- ZrVS3Se (Pm), -1.5% uniaxial strain along [010]: PBEsol+DMFT largest lasting moment of a d shell in the paramagnet 0.920 μB, largest instantaneous moment of a d shell 1.935 μB, mass enhancement of the quasiparticles 1.746
- hexagonal ZnFe$_3$Ge$_2$ (No. 191): PBEsol+DMFT largest lasting moment of a d shell in the paramagnet 1.264 μB, largest instantaneous moment of a d shell 2.021 μB, mass enhancement of the quasiparticles 3.267
- YCo (Cmcm), on the lattice of YAl: PBEsol+DMFT largest lasting moment of a d shell in the paramagnet 0.437 μB, largest instantaneous moment of a d shell 1.490 μB, mass enhancement of the quasiparticles 1.714
- rhombohedral Pb$_5$Co$_2$ (No. 166): PBEsol+DMFT largest lasting moment of a d shell in the paramagnet 0.273 μB, largest instantaneous moment of a d shell 1.419 μB, mass enhancement of the quasiparticles 1.395
- Ti4CoPd (P4/mmm): PBEsol+DMFT largest lasting moment of a d shell in the paramagnet 0.334 μB, largest instantaneous moment of a d shell 1.667 μB, mass enhancement of the quasiparticles 1.325
- Mn2Pt3Al (P4mm): PBEsol+DMFT largest lasting moment of a d shell in the paramagnet 3.784 μB, largest instantaneous moment of a d shell 3.909 μB
- orthorhombic Ni$_4$La$_4$Ge$_2$AsP (No. 44): PBEsol+DMFT largest lasting moment of a d shell in the paramagnet 0.082 μB, largest instantaneous moment of a d shell 1.010 μB, mass enhancement of the quasiparticles 1.213
- tetragonal Ni$_6$SnFe (No. 123): PBEsol+DMFT largest lasting moment of a d shell in the paramagnet 2.596 μB, largest instantaneous moment of a d shell 2.797 μB
- monoclinic Pd$_5$Au (No. 12), under 16 GPa: PBEsol+DMFT largest lasting moment of a d shell in the paramagnet 0.129 μB, largest instantaneous moment of a d shell 0.732 μB, mass enhancement of the quasiparticles 1.206
- SbCr2AlO6 (R3): PBEsol+DMFT largest lasting moment of a d shell in the paramagnet 2.919 μB, largest instantaneous moment of a d shell 3.051 μB
- cubic Fe$_7$Mn (No. 229): PBEsol+DMFT largest lasting moment of a d shell in the paramagnet 2.115 μB, largest instantaneous moment of a d shell 2.783 μB
- Mn2S3 (R-3c), -1.5% biaxial strain in the (0001) plane, other dimensions held: PBEsol+DMFT largest lasting moment of a d shell in the paramagnet 1.860 μB, largest instantaneous moment of a d shell 2.524 μB, mass enhancement of the quasiparticles 3.971